1. MgO (Fm-3m), Hg on Mg's site, charge -1, spin 1/2, about Oh symmetry, nucleus: Mg with 6 O at 2.08 to 2.10 Å, 5.95 Å from the atom with the most spin, mean of 12 alike: DFT-HSE06 (remark: the isotropic part lacks core polarization) ²⁵Mg Fermi contact term a_iso -0.83 MHz, anisotropic ²⁵Mg hyperfine coupling constant b (A∥ = a + 2b) -0.02 MHz